First-principles data

## interfacial carbon interstitial in coincidence-matched CoSi₂(111)/Ti(0001) with the CoSi₂ slab terminated by Si, most favourable solute site, one atom per 0.86 nm² of interface, 7:12 surface-cell matching, twisted by 10.9°, Ti lattice strained -2.2% and -2.2%
r²SCAN results
remark: an idealized interface, with no sites tried inside the Ti; the partner has distorted; the host has moments that may be an artifact; the interface was relaxed in a higher electronic state
shortest C–Ti interatomic distance involving the solute: 2.10 Å
Voronoi volume of the C solute: 9.5 Å3